{"formula": "Ca2Au3Si", "sg": "R-3m, rhombohedral", "xc": "SG4", "energy of formation [eV per atom]": -0.60}
{"formula": "Cd3Sc3P3SeS2", "sg": "Cm, monoclinic", "xc": "r2SCAN", "energy of formation [eV per atom]": -1.03}
{"formula": "Cs2KBr3", "sg": "P-3m1, trigonal", "xc": "HSE06", "energy of formation [eV per atom]": -1.95}
{"formula": "Mg3Cu3In", "sg": "R-3m", "xc": "PBEsol", "energy of formation [eV per atom]": -0.01}
{"formula": "Cr2IrAu5", "sg": "I4/mmm, tetragonal", "xc": "PET-OMat-S (machine-learned potential)", "energy of formation [eV per atom]": 0.11}
{"formula": "IrPdCuAl", "sg": "F-43m, cubic", "xc": "HSE06", "energy of formation [eV per atom]": -0.62}
{"formula": "Hf2SnSb3", "sg": "P-4m2, tetragonal", "xc": "r2SCAN", "energy of formation [eV per atom]": -0.41}
{"formula": "Ta2W2Se6TeS", "sg": "Cm", "xc": "rVV10", "energy of formation [eV per atom]": -0.58}
{"formula": "PbSb2S4", "sg": "R-3m, rhombohedral", "xc": "r2SCAN+rVV10", "energy of formation [eV per atom]": -0.42}
{"formula": "Ga3AsSb2", "sg": "P-4m2, tetragonal", "xc": "optB88-vdW", "remark": "doubtful: it includes the strain energy of another functional's geometry", "energy of formation [eV per atom]": -0.18}
{"formula": "La2YLuPSbBi2", "sg": "Pm, monoclinic", "xc": "HSE06", "energy of formation [eV per atom]": -1.32}
{"formula": "Pt2Te2SeS", "sg": "Pm", "xc": "HSE06", "remark": "doubtful: it includes the strain energy of another functional's geometry", "energy of formation [eV per atom]": -0.43}
{"formula": "PbB2Se3S", "sg": "C2", "xc": "PBEsol", "energy of formation [eV per atom]": -0.30}
{"formula": "MoZn3", "sg": "Pm-3m", "xc": "HSE06", "energy of formation [eV per atom]": -0.04}
{"formula": "CuCoS2", "sg": "P2_1/m, monoclinic", "xc": "PET-OMat-S+D3(BJ) (machine-learned potential)", "energy of formation [eV per atom]": -0.38}
{"formula": "Ga2AlAsSeS2", "sg": "Cm", "xc": "r2SCAN", "energy of formation [eV per atom]": -0.78}
{"formula": "CaZnBr2", "sg": "R-3m", "xc": "PET-OMAD-S (machine-learned potential)", "energy of formation [eV per atom]": -1.28}
{"formula": "MgAl2GeN4", "sg": "I-42m, tetragonal", "xc": "WC", "remark": "doubtful: it includes the strain energy of another functional's geometry", "energy of formation [eV per atom]": -1.03}
{"formula": "PbGeS2Se2", "sg": "C2/m, monoclinic", "xc": "vdW-DF2", "energy of formation [eV per atom]": -0.21}
{"formula": "Cu2ZnIn2Se4S", "sg": "Cm", "xc": "PBEsol", "energy of formation [eV per atom]": -0.47}
{"formula": "MgCu4In", "sg": "F-43m, cubic", "xc": "r2SCAN", "energy of formation [eV per atom]": -0.12}
{"formula": "BaLa", "sg": "P-6m2", "xc": "LDA", "energy of formation [eV per atom]": 0.19}
{"formula": "CdI2-type tin(IV) selenide", "experimental value": "formation enthalpy -124.7 kJ/mol (298 K)", "xc": "rVV10", "energy of formation [eV per atom]": -0.30}
{"formula": "HfZrRh2P2", "sg": "R3m, rhombohedral", "xc": "HSE06", "remark": "doubtful: it includes the strain energy of another functional's geometry", "energy of formation [eV per atom]": -1.28}
{"formula": "NaAg2InCl6", "sg": "R3, rhombohedral", "xc": "HSE06", "energy of formation [eV per atom]": -1.13}
{"formula": "CsRbLi4AsP", "sg": "Pmm2", "xc": "PBEsol+D3(BJ)", "energy of formation [eV per atom]": -0.65}
{"formula": "InNiSn", "sg": "F-43m, cubic", "xc": "OFR2", "energy of formation [eV per atom]": -0.22}
{"formula": "MgZr3N", "sg": "Pmmm", "xc": "r2SCAN+SOC", "energy of formation [eV per atom]": -0.80}
{"formula": "SnZrCl6", "sg": "R-3, rhombohedral", "xc": "r2SCAN", "energy of formation [eV per atom]": -1.73}
{"formula": "Hf2ZrTiS4Se4", "sg": "P1", "xc": "rVV10", "energy of formation [eV per atom]": -1.43}
{"formula": "Hf2ZrGa3", "sg": "Cmmm, orthorhombic", "xc": "PET-OMat-S (machine-learned potential)", "energy of formation [eV per atom]": -0.44}
{"formula": "CoAsS4", "sg": "C2/m, monoclinic", "xc": "rVV10", "energy of formation [eV per atom]": -0.31}